DFT results

compound; symmetry; method; calculated energy gap [eV]
Cu7Si; Immm; GGA-PBEsol; 0.00